Simulation summary

With MACE-MPA-0 (machine-learned potential), we obtain for Sr3Sc2O5Te (space group P4/mmm) a volume of 18 Å³/atom.
With PET-OMAD-S (machine-learned potential), we obtain for VPtAl2 intermetallic (space group P4/mmm, No. 123) a volume of 14 Å³/atom.